{"formula": "cyclic adsorbate cyclo[CH₂CH₂CHCHCH] on a Rh(111) slab", "xc": "r2SCAN+rVV10//rev-vdW-DF2", "remark": "the same calculation in rev-vdW-DF2 missed its lab check; the slab's lower magnetic state isn't used", "formation energy ΔE_f with respect to gaseous CH₄ and H₂ [eV]": 3.92}
{"formula": "gas-phase reaction WOCl → WO + Cl", "xc": "r2SCAN+rVV10//PBE0-D3(BJ)", "remark": "spin-orbit coupling is treated only roughly; a ground state's spin is unsure", "ΔH_298K of reaction [kJ mol⁻¹]": 484.4}
{"formula": "[TiO(H₂PO₄)(H₂O)₄]+ in water", "case": "distorted octahedral, singlet, ligand bound by 1 phosphoryl O, protonated at phosphoryl O ×2; ligand, in any protonation state: phosphate", "xc": "ωB97M-V/SMD//B3LYP-D4 with no outer waters", "HOMO energy level (E_HOMO) [eV]": -11.125, "LUMO energy level (E_LUMO, potentially a diffuse state) [eV]": 0.062, "ΔE_solv (continuum model) [kJ mol⁻¹]": -534.8, "dipole moment relative to the centre of mass [D]": 26.10}
{"formula": "Re_W-V_Se defect pair in a free-standing 2H-WSe₂ monolayer", "xc": "r2SCAN+rVV10+SOC", "remark": "such values missed their lab check", "(0/1+) level relative to the valence band maximum [eV]": 0.06, "(0/1+) level's depth below the conduction band minimum [eV]": 1.35, "ε(+1/0) vs. vacuum [eV]": -5.03, "(1−/0) level relative to the valence band maximum [eV]": 1.15, "(1−/0) level's depth below the conduction band minimum [eV]": 0.26, "ε(0/-1) vs. vacuum [eV]": -3.94}
{"formula": "4H-SiC", "case": "Zr substitutional on C, Wyckoff 2a site with 4 Si neighbours, mean distance 1.89 Å, chemical potentials set to the elemental phases", "xc": "hybrid DFT (HSE06)", "remark": "a hybrid suits this metal reservoir poorly; not checked against measurements", "formation energy with the Fermi level at midgap [eV]": 8.50, "energetically most favorable charge state, Fermi level halfway between VBM and CBM [e]": 2, "energy of formation for net charge +4 with the electron chemical potential at the VBM [eV]": 4.32, "energy of formation for net charge +3 with the electron chemical potential at the VBM [eV]": 4.52, "energy of formation for net charge +2 with the electron chemical potential at the VBM [eV]": 5.36, "energy of formation for net charge +1 with the electron chemical potential at the VBM [eV]": 7.00}
{"formula": "cyclic adsorbate cyclo[CCCHCHCHCH] on a Ru(101̄1) slab", "xc": "r2SCAN+rVV10//rev-vdW-DF2", "remark": "the same calculation in rev-vdW-DF2 missed its lab check", "formation energy ΔE_f with respect to gaseous CH₄ and H₂ [eV]": 5.41}
{"formula": "gas-phase reaction [ZnHMe]2 → 2 ZnHMe", "xc": "a collision-limit estimate on CCSD(T)//PBE0-D3(BJ)", "remark": "not checked against measurements", "maximum possible log10 k∞ at 200 °C, k∞ in s⁻¹": 11.7, "maximum possible log10 k∞ at 300 °C, k∞ in s⁻¹": 12.6}
{"formula": "gaseous SiMe3(SMe)", "xc": "PBE0-D3(BJ)", "interatomic distance between the central silicon atom and the carbon atom of the ligand [Å]": 1.867, "interatomic distance between the central silicon atom and the sulfur atom of the ligand [Å]": 2.146, "IAO partial charge of the central Si atom [e]": 1.10, "QTAIM charge on the central Si [e]": 2.81}
{"formula": "tungsten-electrode stack, W(110)/a-Al₂O₃/W(110), with one oxygen vacancy", "case": "within the amorphous Al₂O₃ layer, d = 7.2 Å from the electrode's outermost plane, interface 1, 3 Al neighbours, 8.8×10¹³ cm^-2", "xc": "hybrid DFT (HSE06)", "remark": "one site in one model", "stable charge state for E_F at the electrode Fermi level [e]": 0.00, "nearest Al-Al distance spanning the vacancy [Å]": 2.74}
{"formula": "hydroxylated α-Al2O3(0001), with 15.3 bridging OH per nm², after replacing 15.3 OH per nm² by F", "case": "1.37 nm² cell", "xc": "r2SCAN+rVV10", "modification-induced vacuum level shift, measured against the potential deep inside the slab [eV]": 3.44}
{"formula": "zero-bias junction of FE HfO₂(001) (Pca2_1) with Mo-terminated MoN(0001) on both sides", "case": "MFM stack with abrupt interfaces, single-domain FE of 8 cation layers, NiAs-type MoN strained to the FE lattice, P counted from nonpolar cubic fluorite", "xc": "r2SCAN+rVV10", "remark": "not checked against measurements; the electrode is strained by up to 5.7%", "P_⊥ (E = 0, mid-film structure, vs. cubic fluorite) [μC/cm²]": 59.4, "D-field in the middle of the film [μC/cm²]": 60.4, "ε_zz at the film center (relative to bulk at the same in-plane lattice) [%]": -0.2}
{"formula": "polar orthorhombic (Pca21) Hf0.5Zr0.5O2 with Ga on 18.8% of the cation sites and compensating vacancies on 4.69% of the O sites", "case": "stress-free, one quasi-random Hf13Zr13Ga6O61 cell, single domain, axis 1 the long one and 3 along the polarization as counted from fluorite", "xc": "hybrid DFT (HSE06)", "remark": "not checked against measurements", "second-order elastic constant C44 [GPa]": 74, "second-order elastic constant C55 [GPa]": 45, "second-order elastic constant C66 [GPa]": 85}
{"formula": "YCl₃ + AlH₃ → YHCl₂ + AlH₂Cl (gas-phase ligand exchange)", "xc": "ωB97X-D3(BJ)", "ΔS_r(T = 298 K, P = 1 bar) [J/(mol K)]": 26.7, "ΣZPE(products) − ΣZPE(reactants) [kJ mol⁻¹]": -1.2}
{"formula": "isolated slab with 6 metal-atom layers built from bulk ferroelectric Pca21 HfO₂ in the (100) orientation", "case": "[001] polar axis, added O coverage of 1 per 25 Å² on each face, bound as peroxide", "xc": "r2SCAN on r2SCAN+rVV10 geometries", "remark": "not checked against measurements", "surface formation energy (mean of both faces, relative to the crystal and free O2 at 0 K) [J/m^2]": 1.76, "energy with respect to the bulk monoclinic (P21/c) phase and isolated O₂ at 0 K [meV per cation]": 523.4, "bulk energy of the parent phase with respect to monoclinic P21/c bulk [meV per cation]": 61.7, "peroxide formation energy per added O, referenced to the clean slab and O₂ (negative = exothermic) [eV]": 0.087, "abs. face-to-face vacuum-level offset [eV]": 0.00}
{"formula": "InGaZnO₄ with an amorphous structure", "case": "In atom (bonded to 5 O; to 6 O without the defect; 2.38 Å from the defect) at an O vacancy holding one H (charge +1; as H on metal; the missing O was bonded to 3 In and 1 Zn; nearest metals Zn at 1.8 Å, In at 2.1 Å, In at 2.4 Å, In at 2.5 Å and Ga at 3.6 Å)", "xc": "LAK on r2SCAN geometries", "remark": "such values missed their lab check, which had only other elements; a learned potential made the glass", "¹¹⁵In NMR quadrupolar coupling parameter C_Q [MHz]": 270}
{"formula": "Ge dangling bond (back-bonds to two Ge and one Si) near the interface of SiO₂ on strain-relaxed Si₀.₂₅Ge₀.₇₅(001)", "case": "0.5 Å into the Si0.25Ge0.75 from interface 2, total charge +1, reaction: Ge-H + H on an anion → bare Ge + H2", "xc": "r2SCAN + harmonic transition-state theory", "remark": "one path at one site in one model; only H's modes are counted; no tunnelling; the same calculation in HSE06 missed its lab check", "H/D KIE for the forward step at 125 °C": 4.0, "H/D KIE for the forward step at 400 °C": 2.4, "reverse-rate isotope ratio, H over D, at T = 125 °C": 2.2, "reverse-rate isotope ratio, H over D, at T = 400 °C": 2.0}
{"formula": "electron-induced dipolar dissociation of gaseous NI₂ into I⁻ and NI⁺", "xc": "CCSD(T)//ωB97X-D3(BJ)", "remark": "not checked against measurements", "thermochemical onset at 0 K [eV]": 7.93}
{"formula": "Ag in place of one Co atom 4.0 Å below the ferromagnetic Co(0001) surface", "xc": "BEEF-vdW on rescaled rev-vdW-DF2 geometries", "remark": "the same calculation in rev-vdW-DF2 missed its lab check on pure metals", "energy to replace one cobalt atom with silver, using solid silver and ferromagnetic solid cobalt as reservoirs [eV]": 1.70}
{"formula": "α-quartz SiO₂", "sg": "No. 154", "case": "C in an interstitial position, charge 0, C1 symmetry, local vibrational mode: the 2nd highest of 2, an asymmetric Si-C-Si stretch, in a phonon gap", "xc": "HSE06 at r2SCAN's lattice", "remark": "its lab check passed, but had no case like this", "harmonic frequency [cm^-1]": 1034}
{"formula": "amorphous Ga-Zn oxide (Ga:Zn = 1:1)", "case": "Ga atom (neighbours O at 1.81, 1.83, 1.86 and 1.88 Å; nearest metal Ga at 3.00 Å; 4.43 Å from the defect) at an O vacancy (charge +1; the missing O was bonded to 3 Ga; nearest metals Ga at 1.9 Å, Ga at 2.3 Å, Zn at 2.8 Å, Ga at 3.0 Å and Zn at 3.4 Å)", "xc": "LAK on r2SCAN geometries", "remark": "a learned potential made the glass; this form is never the stable one in HSE06", "local s spin magnetization inside the PAW sphere [electrons]": 0.005, "p-electron spin moment of the atom within its PAW sphere [electrons]": 0.004, "d-projected spin population within the atomic PAW sphere [electrons]": 0.001}
{"formula": "wurtzite GaN alloyed with Ca and Ge at 16.7% and 16.7% of the cation sites, respectively", "case": "zero stress, one Ga₃₂Ca₈Ge₈N₄₈ SQS supercell, coherent switching path through the planar layered-hexagonal structure", "xc": "DFT-PBEsol", "remark": "not checked against measurements", "ΔE_sw (switching barrier) [meV per formula unit]": 359.4, "reaction energy of polarization switching, E_final − E_initial, without dopant rearrangement [meV per formula unit]": -1.2, "ferroelectric polarization P_s along c, half of the total reversal 2P_s [μC/cm²]": 125.1}
{"formula": "AlBrCl₃ on Al-terminated Al₃Ti(110)", "xc": "r2SCAN+rVV10//rev-vdW-DF2", "remark": "the same calculation in rev-vdW-DF2 missed its lab check; some starts fell apart, so it may be short-lived", "energy of formation from Al(s), HBr(g), HCl(g) and H₂(g) [eV]": -6.04}
{"formula": "decomposition of adsorbed COH to adsorbed OH and adsorbed atomic carbon on the W(110) surface", "xc": "rev-vdW-DF2", "remark": "this method missed its lab check", "forward activation barrier from the adsorbed reactant [eV]": 0.72}
{"formula": "surface reaction CH₃Cl(a) → CH₃(a) + Cl(a) on the Si termination of hexagonal MoSi₂(101̄1)", "xc": "RPBE//rev-vdW-DF2", "remark": "the reactant is unbound in this method, so this means little", "forward activation barrier from the adsorbed reactant [eV]": 1.20}
{"formula": "the reaction SiH3* → SiH2* + H* on Si-terminated NbSi2(10-12)", "xc": "harmonic transition-state theory on optB88-vdW//rev-vdW-DF2", "remark": "the same calculation in rev-vdW-DF2 missed its lab check on barriers", "log₁₀ of the forward rate constant k_f (s⁻¹) at 200 °C": 10.4, "log₁₀ of the forward rate constant k_f (s⁻¹) at 300 °C": 10.9, "log₁₀ of the forward rate constant k_f (s⁻¹) at 400 °C": 11.2, "log10 of the backward rate constant in site⁻¹ s⁻¹ at 300 °C and unit coverages": 8.7}
{"formula": "bixbyite In2O3", "sg": "Ia-3", "case": "Rh on In's site, on the 8a site with 6 O neighbours at a mean 2.18 Å", "xc": "hybrid DFT (HSE06)", "minimum Rh–O interatomic distance in charge state +4 [Å]": 1.87, "off-centre displacement of the Rh atom at charge +4 [Å]": 0.00, "minimum Rh–O interatomic distance in charge state +2 [Å]": 1.88, "off-centre displacement of the Rh atom at charge +2 [Å]": 0.00, "minimum Rh–O interatomic distance in charge state +1 [Å]": 1.99, "off-centre displacement of the Rh atom at charge +1 [Å]": 0.00}
{"formula": "bare Si(100), with buckled dimers (p(2×2)) versus amorphous SiO2 with 4.1 OH per nm²", "case": "initial uptake of BCl3 with no inhibitor, precursor at 10 Pa", "xc": "transition-state theory on r2SCAN+rVV10 (no better than guessing on published processes)", "remark": "this method missed its lab check on sticking probabilities; first steps on ideal surfaces, not a film's selectivity; one patch of a glass that a learned potential made; the limits are for a further step that takes 1 s or no time; the slab has a lower form; this approach missed its lab check on selectivity; uptake on bare Si may be too high", "log10 relative uptake rate (bare Si vs. SiO₂, 500 °C, lower limit)": -0.5, "log10 relative uptake rate (bare Si vs. SiO₂, 600 °C, lower limit)": -1.8, "log10 uptake rate ratio (bare Si/SiO₂, 500 °C, upper bound)": 0.9, "log10 uptake rate ratio (bare Si/SiO₂, 600 °C, upper bound)": 1.2}
{"formula": "loss of F⁺ from gas-phase SiF(SH)⁺ leaving neutral Si(SH)", "xc": "ωB97M-V//ωB97X-D3(BJ)", "remark": "not checked against measurements", "D(0 K) [eV]": 14.22}
{"formula": "TlTe", "sg": "No. 140", "case": "r2SCAN-optimized geometry", "xc": "PBEsol + Boltzmann transport with a constant relaxation time", "remark": "the same calculation in r2SCAN missed its lab check on Hall coefficients for a constant mean free path; without dispersion, so weakly bound layers or chains may lie too far apart; a component's sign depends on the scattering that is assumed; so anisotropic that a polycrystal's value can lie far from the mean", "ordinary R_H at 295 K (H ∥ a, low-field limit, negative if electron-like) [×10⁻¹⁰ m³/C]": -4.61, "ordinary Hall coefficient R_0 in the low-field limit (T = 295 K, H ∥ c, negative for electrons) [×10⁻¹⁰ m³/C]": 19.3, "295 K ordinary Hall coeff. (low field, avg. over directions, − for electrons, + for holes) [×10⁻¹⁰ m³/C]": 3.37}
{"formula": "bare RuAl(110)", "case": "C atom (bonded to 2 H and 2 C; one of 2 alike) of intact adsorbed (benzene)(1,3-cyclohexadiene)ruthenium, coverage 1.00 per nm²", "xc": "r2SCAN ΔSCF on r2SCAN+rVV10 geometries", "remark": "its lab check passed, but had no case like this; partly dissociated, with a bond stretched by over 18%; at best metastable, as a reacted form is lower; the hole is probably overscreened in this small cell; a charge-transfer final state, so the main line may lie higher", "Fermi-referenced C 1s XPS binding energy calibrated to a single measured peak [eV]": 285.46}
{"formula": "Si(111), with one H on each top Si atom", "case": "etch step (*Si)3Si• + CH3F(g) → (*Si)3SiF + CH3(g) (the dangling bond taking F from CH3F), 1.15 nm² cell", "xc": "HSE06-D3(BJ)//r2SCAN+rVV10 with a CCSD(T) cluster correction", "remark": "this method missed its lab check on barriers; semilocal DFT tends to lower or remove radicals' barriers", "E_a (from the adsorbed state) [eV]": 1.11, "ΔE‡ measured from the separated reactants [eV]": 0.97, "transition-state energy relative to the adsorbed products [eV]": 2.07, "largest forward energy span between any two states of the reaction profile, including desorption [eV]": 1.11}
{"formula": "HfI₄/TiN(100), clean surface", "case": "adsorbed without dissociation, 0.86/nm²", "xc": "r2SCAN+rVV10", "Q_Bader(adsorbate), net [e]": -0.48, "adsorbate-induced work function change [eV]": 1.11}